According to r²SCAN+rVV10, a surface O atom (bonded to Si, and to Ga of the adsorbate; accepting an H bond from O; 0.4 Å below the adsorbate-free surface's top heavy atom) beside the adsorbed product of the step O-H* + GaEt3 → O-GaEt2* + C2H6 on α-cristobalite SiO2(101) slab with single (Q3) silanols at a coverage of 4.9 nm⁻² (at a coverage of 0.61/nm²) (remark: the product may have lower forms) has a bond length O-Si of 1.60 Å, a bond length O-Ga (to the adsorbate) of 1.89 Å and a hydrogen-bond length from H to its acceptor (accepted from O) of 2.13 Å.